Q: What does RPBE-D3//r²SCAN+rVV10 give for Cl2 adsorbed on Si(111), with one CH3 on each top Si atom (coverage 0.87 per nm², intact) (remark: not checked against measurements; the gap nearly closes, so it's sensitive to the cell and method)?
A: The adsorption energy, defined as E(adsorbate/surface) − E(surface) − E(free adsorbate) is -0.19 eV.

Task: estimate the rev-vdW-DF2//r²SCAN+rVV10 result for AlMe3 adsorbed on bare monoclinic HfO2(-111) (coverage 0.76 per nm², intact) (remark: not checked against measurements; counts from the monomer, though the vapour can be largely dimers).
Answer: adsorption energy, defined as E(adsorbate/surface) − E(surface) − E(free adsorbate) -1.98 eV

Q: What does rev-vdW-DF2 give for CO adsorbed on Ru(10-15) precovered with 14.8 O per nm² (1.35 nm² cell) (remark: this method missed its lab check on clean surfaces; the search may have missed a lower arrangement of the layer)?
A: The energy of adsorption (negative = exothermic) is -1.23 eV and the E_ads − E_ads(clean surface), positive if weaker is 0.94 eV.

Q: What does RPA@PBEsol//r²SCAN+rVV10 give for H₂S-adsorbed α-quartz SiO₂ (0001) surface, 9.7 geminal silanol groups/nm² (0.70 intact molecules per nm²) (remark: the same calculation in CCSD(T)-corrected RPA+rSE missed its lab check)?
A: The adsorption energy, defined as E(adsorbate/surface) − E(surface) − E(free adsorbate) is -0.17 eV.

Q: What does ωB97M-V//r²SCAN+rVV10 give for pyrrole adsorbed on β-Si3N4(0001) with 6.0 NH2 and 6.0 NH per nm² (coverage 0.67 per nm², intact) (remark: not checked against measurements)?
A: The adsorption energy, defined as E(adsorbate/surface) − E(surface) − E(free adsorbate) is -0.57 eV.

Task: estimate the HSE06-D3//r²SCAN+rVV10 result for BMe3 adsorbed on bare α-Al2O3(0001) (coverage 0.73 per nm², intact) (remark: not checked against measurements).
Answer: adsorption energy, defined as E(adsorbate/surface) − E(surface) − E(free adsorbate) -0.97 eV

Q: What does r²SCAN+rVV10//rev-vdW-DF2 give for SiH4 adsorbed on Si-terminated NbSi2(10-12) (remark: the same calculation in rev-vdW-DF2 missed its lab check; some starts fell apart, so it may be short-lived)?
A: The energy of adsorption (negative = exothermic) is -0.91 eV.

Task: estimate the RPBE-D3//r²SCAN+rVV10 result for atomic fluorine on the bare GaN(101̄0) surface (θ = 1.01 nm⁻²) (remark: not checked against measurements).
Answer: adsorption energy, defined as E(adsorbate/surface) − E(surface) − E(free adsorbate) -3.65 eV and E(adsorbate/surface) − E(surface) − ½E(F₂) -2.67 eV

Task: estimate the vdW-DF2 result for BuNH2 adsorbed on bare Cu(111) (1.14 intact molecules per nm²) (remark: the same calculation in r2SCAN+rVV10 missed its lab check).
Answer: adsorption energy, defined as E(adsorbate/surface) − E(surface) − E(free adsorbate) -0.77 eV

Task: estimate the rev-vdW-DF2//r²SCAN+rVV10 result for NF3 adsorbed on 4H-SiC(0001), with one OH on each top Si atom (coverage 1.02 per nm², intact) (remark: not checked against measurements; an idealized termination).
Answer: adsorption energy, defined as E(adsorbate/surface) − E(surface) − E(free adsorbate) -0.16 eV

Task: estimate the r²SCAN+rVV10 result for atomic hydrogen on the bare TaC(100) surface (θ = 0.78 nm⁻²) (remark: this method missed its lab check).
Answer: adsorption energy, defined as E(adsorbate/surface) − E(surface) − E(free adsorbate) -2.48 eV and E(adsorbate/surface) − E(surface) − ½E(H₂) -0.14 eV

Task: estimate the RPBE//rev-vdW-DF2 result for PH3 adsorbed on Ni-terminated δ-Ni2Si(100) (axes b < a < c) (remark: the same calculation in rev-vdW-DF2 missed its lab check).
Answer: energy of adsorption (negative = exothermic) -1.08 eV

Task: estimate the optB88-vdW//rev-vdW-DF2 result for AlI on Mo(111) (remark: the same calculation in rev-vdW-DF2 missed its lab check).
Answer: energy of adsorption (negative = exothermic) -3.71 eV and formation energy referenced to solid Al and gas-phase HI and H₂ -3.39 eV

Q: What does r²SCAN+rVV10//rev-vdW-DF2 give for the Si-terminated MoSi₂(101̄1) slab (hexagonal bulk structure) with MoCl₅ adsorbed (remark: the same calculation in rev-vdW-DF2 missed its lab check; the surface itself rearranges)?
A: The energy of adsorption (negative = exothermic) is -3.48 eV and the formation energy referenced to solid Mo and gas-phase HCl and H₂ is -4.25 eV.

Q: What does RPBE-D3//r²SCAN+rVV10 give for HNEt2 adsorbed on bare monoclinic ZrO2(-111) (0.75 intact molecules per nm²)?
A: The adsorption energy, defined as E(adsorbate/surface) − E(surface) − E(free adsorbate) is -1.38 eV.

Task: estimate the rev-vdW-DF2 result for N(CH₃)₃ on the Al/Sc-terminated (111) surface of Al₃Sc (remark: this method missed its lab check).
Answer: energy of adsorption (negative = exothermic) -1.02 eV and E_f [CH₄(g)/NH₃(g)/H₂(g) reference] 1.60 eV